r2SCAN+D4 predicts that Ga1 In3 S1 Se3 (Pmc2₁) has a m_h* (harmonic average over directions) of 0.289 m0. r2SCAN meta-GGA gives a neutral O self-interstitial (Oᵢ) in Mo2 Nb1 O10 V1 (P4mm) (cell size N_atoms = 28) a largest host-atom relaxation distance of 1.140 Å. r2SCANh gives a neutral vacant Al site (Vac_{Al}) in Al2 In3 N5 (I-4m2) (cell size N_atoms = 50) a theoretical largest E_g near the Fermi energy of 0.760 eV, a theoretical gap between the highest occupied and lowest unoccupied levels of 0.760 eV, a total spin moment per cell of 3 μ_B and a largest local spin magnetic moment μ_spin of 0.546 μ_B. Experiment gives Al0.40In0.60N (alloy, P63mc) an optical gap of 2.3 eV (film, 298 K, apparent gap, high residual carrier concentration, optical transmittance). optPBE-vdW gives a Nb dopant on a Zr site (Nb_{Zr}) (18-fold site) in Co12 P7 Zr2 (P-6) (1 out of 4) (remark: doubtful: it includes the strain energy of another functional's geometry) a ΔE_sub of 1.51 eV. WC gives a (110) slab of As4 Ca1 In2 Sr2 (C2/m) (8.1-Å-thick slab) (remark: doubtful: the gap is so narrow that the bands may be crossed or inverted) a theoretical direct band gap of 0.155 eV. HSEsol predicts that a neutral vacant Mo site (Vac_{Mo}) in Mo1 Te8 Ti2 W1 (P-6m2) (cell size N_atoms = 48) has a density of states N(E) averaged over approximately E_F ± 0.4 eV of 0.276 states/eV per atom. DFT (PBEsol) gives Sn1 Zr2 (Pnma) a formation energy from the elements of -0.56 eV/atom. r2SCAN meta-GGA predicts that Si substituting for As in CsMg4P2As (P4/mmm) (1 in 4) has a cell length a of 4.408 Å, a lattice parameter c of 10.66 Å, an average distance from the dopant site to its 8 nearest neighbors of 2.748 Å and a ΔV/V (per-atom volumes) of 0.018 %. DFT-LDA predicts that K1 P2 Rh2 (I4/mmm) has a density of states N(E) averaged over approximately E_F ± 0.2 eV of 0.319 states/eV per atom. DFT (PBEsol) predicts that a (10-10) slab of Mo1 Rh2 Ti3 (P-3m1) (11.3-Å-thick slab) has a work function φ of 3.71 eV. HSE06 hybrid DFT predicts that the (110) surface of ScAuCuGa (F-43m) (4.5 Å film) (remark: doubtful: it includes the strain energy of another functional's geometry) has a surface energy σ of 1.23 J m-2. DFT (PBEsol) predicts that a Nb dopant on a U site (Nb_{U}) in Ga1 Pd2 U1 (Pnma) (doped with 12.5% niobium) has a cell length a of 7.773 Å, a lattice constant b of 6.700 Å, a lattice parameter c of 5.411 Å, an average distance from the dopant site to its 15 nearest neighbors of 3.137 Å and a ΔV/V (per-atom volumes) of -1.573 %. HSE06 hybrid DFT predicts that neutral Si on the Ti site (Si_{Ti}) (site 3 of 3) in C6 Hf1 Si2 Ti3 (P3m1) (cell size N_atoms = 48) has a theoretical largest E_g near the Fermi energy of 1.620 eV and a theoretical gap between the highest occupied and lowest unoccupied levels of 1.620 eV. MACE-MPA-0 (machine-learned potential) gives Bi1 O2 S3 Sb1 Sr2 (Cm) a volume of 23.0 A^3/atom. rMS-RPBEl gives neutral Te on the Se site (Te_{Se}) (site 6 of 6) in Hf2 Se3 Te1 (P3m1) (cell size N_atoms = 36) a density of states N(E) averaged over approximately E_F ± 0.4 eV of 0.196 states/eV per atom. r2SCAN meta-GGA gives Ca3 Cd1 O5 Sr1 (Cm) a CBM effective mass of 0.43 m0.